First-principles data

We ran AM05 on a Ca_{Ru} center in orthorhombic ruthenium diboride (site fraction 1/8) and found that its DOS near EF (about ±0.4 eV) is 0.289 states/eV per atom.
When a MgLaPd₂Al(100) slab (space group No. 129) (8.5 Å thick) is calculated with WC, the workfunction is 3.21 eV.